Calculated properties

Crystal; Symmetry; Method; Shortest V–Fe bond length [Å]; Shortest Fe–Fe distance [Å]; Shortest Zr–Fe bond length [Å]; Shortest Zr–V bond length [Å]
Fe2V4Zr3; P-1; r²SCAN; 2.54; 2.55; 2.95; 2.95